Simulation summary

SrCa₂Sn₃Te₆ (P3̄m1); HSE06+D3; theoretical least direct gap: 1.47 eV; theoretical band gap with spin-orbit coupling: 1.28 eV; density: 5.64 g/cm³; energy above competing phases: 60 meV/atom